First-principles data

Within r2SCAN+rVV10, antipolar orthorhombic (Pbca) Hf0.5Zr0.5O2 with La on 6.25% of the cation sites, Ce on 3.12% of the cation sites and compensating vacancies on 1.56% of the O sites (stress-free, one quasi-random Zr15Hf14La2CeO63 cell) is found to have a cell volume divided by the number of cation sites of 34.24 Å³.

Within r2SCAN ΔSCF on HSE06+D3(BJ) geometries, a Hf atom (bonded to 6 O at 2.06 to 2.29 Å and 1 Cl at 2.47 Å; bonded to the added Cl; 2.7 Å into the amorphous HfO2 from the interface) at an O dangling bond (backed by two Hf) with Cl in place of the O (charge 0; 0.9 Å into the amorphous HfO2 from the interface) in a stack of amorphous HfO2 on monolayer WSe2 (remark: atoms' shifts narrowly missed their lab check; one small model of the interface; the frozen core made Hf's shifts 21% too large in test molecules) is found to have a Hf 4f CLS vs. the same atom with the defect absent of -0.11 eV.